DFT results

Within r2SCAN, Li impurity in Nb4N3 (No. 139) (Δμi ≤ 0 and vacancy E_f ≥ 0 as the only bounds on the rich limits, no limits from other compounds) (remark: this method missed its lab check) is found to have an activation energy for Nb-vacancy-mediated diffusion at equilibrium under Nb-rich conditions, referenced to the most stable site of 5.20 eV and an equilibrium activation energy Q for diffusion via Nb vacancies in the N-rich limit, measured from its lowest-energy site of 3.57 eV. Within optB86b-vdW on r2SCAN geometries, Os impurity in diniobium nitride (No. 162) (Δμi ≤ 0 and vacancy E_f ≥ 0 as the only bounds on the rich limits, no limits from other compounds) (remark: the same calculation in r2SCAN missed its lab check) is found to have an activation energy for Nb-vacancy-mediated diffusion at equilibrium under Nb-rich conditions, referenced to the most stable site of 5.69 eV and an equilibrium activation energy Q for diffusion via Nb vacancies in the N-rich limit, measured from its lowest-energy site of 4.11 eV. Within optB86b-vdW on r2SCAN geometries, dissolved Ag in NbSi2 (P6222) (rich limits set by the pure elements or spontaneous vacancies, ignoring other compounds) (remark: the same calculation in r2SCAN missed its lab check; this route is in doubt) is found to have an activation energy for Nb-vacancy-mediated diffusion at equilibrium under Nb-rich conditions, referenced to the most stable site of 10.50 eV and an equilibrium activation energy Q for diffusion via Nb vacancies in the Si-rich limit, measured from its lowest-energy site of 6.51 eV. Within r2SCAN, dissolved La in NbC (Fm-3m) (rich limits set by the pure elements or spontaneous vacancies, ignoring other compounds) (remark: this method missed its lab check; may not be converged with the cell's size; this route is in doubt) is found to have an activation energy for Nb-vacancy-mediated diffusion at equilibrium under Nb-rich conditions, referenced to the most stable site of 6.89 eV and an equilibrium activation energy Q for diffusion via Nb vacancies in the C-rich limit, measured from its lowest-energy site of 6.82 eV. Within optB86b-vdW on r2SCAN geometries, Re impurity in niobium mononitride (No. 187) (Δμi ≤ 0 and vacancy E_f ≥ 0 as the only bounds on the rich limits, no limits from other compounds) (remark: the same calculation in r2SCAN missed its lab check) is found to have an activation energy for Nb-vacancy-mediated diffusion at equilibrium under Nb-rich conditions, referenced to the most stable site of 6.69 eV and an equilibrium activation energy Q for diffusion via Nb vacancies in the N-rich limit, measured from its lowest-energy site of 4.02 eV.